Calculated properties

| Formula | Case | Theory | Quadrupole coupling eQVzz/h of ¹⁷O [MHz] | Net spin on the atom (in its Voronoi cell) [electrons] |
|---|---|---|---|---|
| baddeleyite-type hafnium oxide | tungsten dopant on a hafnium site complexed with a zirconium dopant on a hafnium site, charge 0, spin 1, about C1 symmetry, nucleus: O with 1 Zr at 2.04 Å, 1 W at 2.05 Å and 1 Hf at 2.11 Å, 2.05 Å from the atom with the most spin | r2SCAN on HSE06 geometries | -2.69 | 0.086 |